DFT results

1. NaSrSb (space group P63/mmc), +1% uniaxial strain along [1-100]: HSE06 mean transverse normal strain -0.419 %
2. L10 AlTi, +0.75% uniaxial strain along [110]: r2SCAN mean transverse normal strain -0.226 %
3. CrAu2Ni (space group I-4m2), -2.4% uniaxial strain along [110]: PBEsol mean transverse normal strain 0.707 %
4. α-Al4C4Si, -1% uniaxial strain along [0001]: HSE06 mean transverse normal strain 0.110 %